Ga2CuNi (space group Pnma); DFT (r2SCAN); ρ × λ (worst axis) 19.6 ×10⁻¹⁶ Ω m²
SnCa2O2S2 (space group C2/m); DFT (r2SCAN); electron effective mass along [010] 0.80 m₀; m_e*[001] 2.2 m₀; conduction-band effective mass along the bc-plane normal 4.1 m₀